DFT results

With r2SCAN0, we obtain for BeOsSi (I4mm, no. 107) a computed band gap E_g of 2.0 eV.
Calculations on CuGe2SSe2 (Imm2, no. 44) with HSE06 yield a D(E) averaged from about 0.2 eV below to about 0.2 eV above E_F of 0.246 states/eV per atom.
With LDA, we obtain for AgCu3Al3 (R3m) a computed band gap E_g of 0.0 eV.
With PBEsol, we obtain for CoNi2Hg (P4/mmm, no. 123) a magnetization M of 0.6 Bohr magnetons per atom.
Calculations on Mn3FeCo4 (P4/mmm, no. 123) with rVV10 yield an enthalpy of formation of 0.0 eV/atom.
With PET-OMat-S+D3(BJ) (machine-learned potential), we obtain for Cd2Al2Te4Se (P-3m1) a volume of 29 Å^3/atom.
Calculations on Zr3NbFe2 (P4/mmm, no. 123) with HSE06 (remark: without LO-TO splitting) yield a maximum zone-center phonon frequency (no LO-TO splitting) of 263 cm⁻¹.
With PBEsol+SOC, we obtain for LaCuGe (P-6m2) (+1.5% biaxial strain in the (0001) plane) a volume of 22 Å^3/atom.
Calculations on MoAl2 (P6422, no. 181) with RPA@r2SCAN yield an enthalpy of formation of -0.2 eV/atom.
Calculations on SrLu2HfO6 (R-3) (+2% biaxial strain in the (0001) plane) with HSE06 yield a computed smallest direct gap of 5.303 eV, a strain energy of 11.26 meV/atom and a ⟨σ_∥⟩ (tension positive) of 5.956 GPa.
Calculations on Cs6BiSbTe6 (R3m, no. 160) with TASK yield a strong optical absorption onset E_onset at 10 μm⁻¹ of 2.817 eV, a R(589 nm) of 14.99 %, a refractive index n (λ = 589 nm) of 2.264, an imaginary part of the refractive index at 589 nm of 0.004, a refractive index n (λ = 193 nm) of 2.104 and an imaginary part of the refractive index at 193 nm of 1.133.
With OFR2, we obtain for TiCu7 (P-6m2, no. 187) (remark: doubtful: it includes the strain energy of another functional's geometry) an enthalpy of formation of 0.0 eV/atom.
Calculations on ScAu2Ga7 (I4/mmm) with r2SCAN yield an enthalpy of formation of -0.3 eV/atom.
With PET-MAD-S 1.6 (machine-learned potential), we obtain for Ba3Si2Ge2 (Immm, no. 71) a lowest zone-center optical phonon frequency (negative if imaginary) of -71.16 cm⁻¹.
Calculations on Sc4Sb2GeP (P-3m1, no. 164) with PBEsol yield a lowest zone-center optical phonon frequency (negative if imaginary) of 75.58 cm⁻¹.
Calculations on PbSnBeSe3 (I4mm) with PET-OMAD-S (machine-learned potential) (remark: without LO-TO splitting) yield a maximum zone-center phonon frequency (no LO-TO splitting) of 592 cm⁻¹.
Calculations on Ta5Nb5Mn2 (Pmm2, no. 25) (52% unlike-species pairs, Pmm2 ordering) with OFR2 yield a D(E) averaged from about 0.4 eV below to about 0.4 eV above E_F of 1.028 states/eV per atom.
Calculations on YCr2AlO6 (R3) with HSEsol (remark: doubtful) yield a directionally averaged hole effective mass (harmonic mean) of 4.935 mₑ.
With PBEsol, we obtain for Pd7In (I4/mmm) a D(E) averaged from about 0.2 eV below to about 0.2 eV above E_F of 1.279 states/eV per atom.
With HSEsol, we obtain for Mg2Ni10As3P (C2, no. 5) (under biaxial strain of +3% in the (010) plane) a D(E) averaged from about 0.4 eV below to about 0.4 eV above E_F of 0.384 states/eV per atom, a strain energy of 13.49 meV/atom and a ⟨σ_∥⟩ (tension positive) of 5.609 GPa.
With HSE06@PBE, we obtain for ZnGaAlS4 (I-4, no. 82) (under biaxial strain of -1.2% in the (001) plane) a computed band gap E_g of 4.0 eV.
Calculations on TiNbMoAl2 (P-1, no. 2) (uniaxially strained by -1% along [001]) with r2SCAN yield a D(E) averaged from about 0.2 eV below to about 0.2 eV above E_F of 0.691 states/eV per atom, a strain energy of 0.766 meV/atom and an axial stress under uniaxial loading (tensile positive) of -1.574 GPa.
With mBJ, we obtain for scheelite-type ZrGeO4 (strained +6.75% in shear between [100] and [001]) (remark: doubtful) a directionally averaged hole effective mass (harmonic mean) of 1.562 mₑ.
Calculations on Ru2PtPdNi4 (Pmm2, no. 25) with r2SCAN yield a volume of 13 Å^3/atom.